DFT results

crystal & space group & system & method & remark & result \\
\hline
Rb2KTcO4 (100) & I-4 & 6.3 Å thin film & DFT (PBEsol) & - & ionisation energy 2.55 eV \\
NaSbSe2 & C2/m & - & HSE06 hybrid DFT & - & E_onset (α = 10 μm⁻¹) 2.037 eV; optical reflectance for 589 nm light 35.65 %; refractive index at a wavelength of 589 nm 3.889; imaginary part of the refractive index at 589 nm 0.521; refractive index at a wavelength of 193 nm 0.992; imaginary part of the refractive index at 193 nm 2.146 \\
Ti4AuGaC2 & P-6m2 & V_C (q = 0) defect, 32-atom host supercell, chemical potentials taken from the elemental phases & HSE06 hybrid DFT & doubtful: it includes the strain energy of another functional's geometry & defect formation energy 3.17 eV \\
MgLa2YO & P4/mmm & S_O defect, 1/6 substitution & DFT (PBEsol) & - & density of states within about 0.4 eV of the Fermi energy 0.857 states/eV per atom \\
dimagnesium silicide & Fm-3m & - & DFT-LDA & - & calculated electronic gap between occupied and empty levels 0.162 eV \\
HfZr2TiN2 (010) & Amm2 & 15.2 Å thin film & DFT (PBEsol) & - & E_surf 2.44 J m-2 \\
ordered InSe0.75S0.25 & Pm & 2D sheet, 2-layer & SCAN+rVV10 & doubtful & electron affinity (EA) 4.47 eV \\
V3Zn2N & P4132 & O_i (q = 0) defect, 24-atom host supercell, chemical potentials taken from the elemental phases & r2SCAN meta-GGA & - & defect formation energy -0.44 eV \\